| compound | case | method | remark | result |
|---|---|---|---|---|
| amorphous Al2O3 surface with an OH density of 7.2 nm⁻² | reaction SiMe3Cl → SiC3H9* + Cl* (SiMe3Cl = chlorotrimethylsilane), surface cell area 1.11 nm², p = 10 Pa | transition-state theory on rev-vdW-DF2//r²SCAN+rVV10 | this method missed its lab check on sticking probabilities; one patch of a glass that a learned potential made; the slab has a lower form; with estimated vibrations | log10 of the surface reaction rate constant relative to the adsorbed state, k in s⁻¹, T = 250 °C 3.0 |
| amorphous HfO2 surface with an OH density of 6.7 nm⁻² | reaction O-H* + Hf(OtBu)4 → O-Hf(OtBu)3* + tBuOH (Hf(OtBu)4 = tetrakis(tert-butoxo)hafnium) at a full inhibitor layer of ethanol (bound by EtOH + OH* → C2H5O* + H2O; 5.9 per nm²), surface cell area 1.19 nm², p = 10 Pa | transition-state theory on ωB97M-V//r²SCAN+rVV10 | not checked against measurements; a lower path may exist; crowded by its periodic images; from a constrained structure, not a true saddle; one patch of a glass that a learned potential made; with estimated vibrations | log10 of the surface reaction rate constant relative to the adsorbed state, k in s⁻¹, T = 250 °C -41.0 |
| a-Si3N4 with 4.3 NH2/nm² and 4.3 NH/nm² | reaction Ru(tmm)(CO)3 → Ru(tmm)(CO)2* + CO (Ru(tmm)(CO)3 = tricarbonyl(trimethylenemethane)ruthenium) at a full inhibitor layer of butylamine (bound by BuNH2 → C4H11N*; 1.7 per nm²), surface cell area 1.16 nm², p = 10 Pa | transition-state theory on ωB97M-V//r²SCAN+rVV10 | not checked against measurements; an unconfirmed saddle; its edge-sharing tetrahedra may be unusually reactive; one patch of a glass that a learned potential made; the reference layer relaxed to a lower form; the slab has a lower form; with estimated vibrations | log10 of the surface reaction rate constant relative to the adsorbed state, k in s⁻¹, T = 250 °C -4.0 |
| clean (100)-oriented TiN surface | reaction Ru(tmm)(CO)3 → Ru(tmm)(CO)2* + CO* (Ru(tmm)(CO)3 = tricarbonyl(trimethylenemethane)ruthenium) at a full inhibitor layer of methanethiol (bound by MeSH → CH3S* + ½ H2; 6.2 per nm²), surface cell area 1.78 nm², p = 10 Pa | transition-state theory on rev-vdW-DF2//r²SCAN+rVV10 | not checked against measurements; from a constrained structure, not a true saddle; with estimated vibrations | log10 of the surface reaction rate constant relative to the adsorbed state, k in s⁻¹, T = 250 °C -4.3 |
| clean Cu(111) | reaction [C4H9S]* + HfCl4 → Cl* + [C4H9S]HfCl3 at a full inhibitor layer of butanethiol (bound by BuSH → C4H9S* + ½ H2; 6.1 per nm²), surface cell area 1.48 nm², p = 10 Pa | transition-state theory on optB88-vdW//r²SCAN+rVV10 | not checked against measurements; from a constrained structure, not a true saddle; with estimated vibrations | log10 of the surface reaction rate constant relative to the adsorbed state, k in s⁻¹, T = 250 °C -24.9 |
| amorphous SiO2 surface with an OH density of 4.1 nm⁻² | reaction [C2H3O2]* + WF6 → F* + [C2H3O2]WF5 at a full inhibitor layer of acetic acid (bound by AcOH + OH* → C2H3O2* + H2O; 3.4 per nm²), less one molecule per cell,, surface cell area 1.45 nm², p = 10 Pa | transition-state theory on rev-vdW-DF2//r²SCAN+rVV10 | not checked against measurements; an unconfirmed saddle; one patch of a glass that a learned potential made; the slab has a lower form; with estimated vibrations | log10 of the surface reaction rate constant relative to the adsorbed state, k in s⁻¹, T = 400 °C 3.9 |
| a-WO3 with 4.1 OH/nm² (W native oxide model) | reaction O-[C3H9Si]* + HfCl4 → O-HfCl3* + [C3H9Si]Cl at a full inhibitor layer of (dimethylamino)trimethylsilane (bound by SiMe3(NMe2) + H* → SiC3H9* + C2H7N; 2.7 per nm²), surface cell area 1.46 nm², p = 10 Pa | transition-state theory on optB88-vdW//r²SCAN+rVV10 | not checked against measurements; from a constrained structure, not a true saddle; one patch of a glass that a learned potential made; with estimated vibrations | log10 of the surface reaction rate constant relative to the adsorbed state, k in s⁻¹, T = 250 °C -8.5 |
| bare NiAl(110) | reaction Hf(NMe2)4 → Hf(NMe2)3* + NMe2* (Hf(NMe2)4 = tetrakis(dimethylamido)hafnium), 0.92 nm² cell, gas at 10 Pa | transition-state theory on rev-vdW-DF2//r²SCAN+rVV10 | this method missed its lab check on sticking probabilities; crowded by its periodic images; the saddle may be that of another motion | log10 of the surface reaction rate constant relative to the adsorbed state, k in s⁻¹, T = 250 °C 6.1 |
| NH2/OH/NH-terminated amorphous Si2N2O (1.7, 3.4 and 3.4 groups/nm², respectively) | reaction N-H* + Si3H8 → N-SiH(SiH3)2* + H2, surface cell area 1.18 nm², p = 10 Pa | transition-state theory on HSE06-D3(BJ)//r²SCAN+rVV10 | r2SCAN+rVV10 missed its lab check on sticking probabilities; its edge-sharing tetrahedra may be unusually reactive; one patch of a glass that a learned potential made; the slab has a lower form; with estimated vibrations | log10 of the surface reaction rate constant relative to the adsorbed state, k in s⁻¹, T = 250 °C -3.8 |
| clean Mo(110) | reaction Mo(NtBu)2(NMe2)2 → Mo(NtBu)2(NMe2)* + NMe2* (Mo(NtBu)2(NMe2)2 = bis(tert-butylimido)bis(dimethylamido)molybdenum) at a full inhibitor layer of aniline (bound by aniline → C6H6N* + ½ H2; 2.6 per nm²), surface cell area 1.54 nm², p = 10 Pa | transition-state theory on rev-vdW-DF2//r²SCAN+rVV10 | not checked against measurements; from a constrained structure, not a true saddle; with estimated vibrations | log10 of the surface reaction rate constant relative to the adsorbed state, k in s⁻¹, T = 250 °C -23.5 |
| hydroxylated ZrO2(-111) in the monoclinic phase, with 4.5 bridging OH/nm² | reaction O-[C3H9Si]* + HfCl4 → O-HfCl3* + [C3H9Si]Cl at a full inhibitor layer of (dimethylamino)trimethylsilane (bound by SiMe3(NMe2) + H* → SiC3H9* + C2H7N; 3.0 per nm²), less one molecule per cell,, surface cell area 1.33 nm², p = 10 Pa | transition-state theory on optB88-vdW//r²SCAN+rVV10 | not checked against measurements; with estimated vibrations | log10 of the surface reaction rate constant relative to the adsorbed state, k in s⁻¹, T = 250 °C 1.1 |
| clean Ru(0001) | reaction [C2H2N3]H* + HfCp(NMe2)3 → [C2H2N3]Hf(C5H5)(NMe2)2* + HNMe2 (HfCp(NMe2)3 = (cyclopentadienyl)tris(dimethylamido)hafnium) at a full inhibitor layer of 1,2,4-triazole (bound by triazole → C2H3N3*; 3.8 per nm²), surface cell area 1.57 nm², p = 10 Pa | transition-state theory on rev-vdW-DF2//r²SCAN+rVV10 | not checked against measurements; with estimated vibrations | log10 of the surface reaction rate constant relative to the adsorbed state, k in s⁻¹, T = 250 °C -6.0 |
| Cu2O(100) with a bridging OH density of 5.6 nm⁻², as a model of the native oxide on Cu | reaction BuSH → SBu* + H* (by S-H scission; BuSH = butanethiol), surface cell area 1.43 nm², p = 10 Pa | transition-state theory on optB88-vdW//r²SCAN+rVV10 | r2SCAN+rVV10 missed its lab check on sticking probabilities; with estimated vibrations | log10 of the surface reaction rate constant relative to the adsorbed state, k in s⁻¹, T = 250 °C 6.6 |
| bare W(110) | reaction [C2H6N]* + AlMe3 → Me* + [C2H6N]AlMe2 (AlMe3 = trimethylaluminium) at a full inhibitor layer of bis(dimethylamino)dimethylsilane (bound by SiMe2(NMe2)2 → SiC4H12N* + C2H6N*; 1.3 per nm²), 1.48 nm² cell, gas at 10 Pa | transition-state theory on rev-vdW-DF2//r²SCAN+rVV10 | not checked against measurements; from a constrained structure, not a true saddle; with estimated vibrations | log10 of the surface reaction rate constant relative to the adsorbed state, k in s⁻¹, T = 250 °C 12.0; log10 of the reactive sticking coefficient at 250 °C -0.7 |
| Si(100)-(2×1):H with one H per dimer atom | reaction Si-H* + SiH2I2 → Si-SiH2I* + HI, surface cell area 1.18 nm², p = 10 Pa | transition-state theory on ωB97M-V//r²SCAN+rVV10 | r2SCAN+rVV10 missed its lab check on sticking probabilities; an upper limit; other bonds change too; the saddle may be that of another motion; with estimated vibrations | log10 of the surface reaction rate constant relative to the adsorbed state, k in s⁻¹, T = 250 °C -3.2 |
| AlN(0001) with 3/4 ML NH2 and 1/4 ML NH3 on the top-layer Al atoms | reaction N-H* + HfCp2Me2 → N-Hf(C5H5)Me2* + CpH (HfCp2Me2 = bis(cyclopentadienyl)dimethylhafnium), surface cell area 1.00 nm², p = 10 Pa | transition-state theory on optB88-vdW//r²SCAN+rVV10 | r2SCAN+rVV10 missed its lab check on sticking probabilities; crowded by its periodic images; the polar slab has an unscreened field | log10 of the surface reaction rate constant relative to the adsorbed state, k in s⁻¹, T = 250 °C -11.4 |